| compound | space group | system | method | remark | mass-weighted displacement ΔQ between the charge states (+2/+1) [amu^½ Å] | largest displacement of an atom between the charge states (+2/+1) [Å] |
|---|---|---|---|---|---|---|
| α-quartz SiO2 | P3221 | Zr on Si's site next to a vacancy of O, net spin 0 μB at charge +2 and 1 μB at charge +1, in a metastable form at charge +2 | DD-r²SCAN | one charge is never the lowest (negative U) | 9.21 | 1.18 |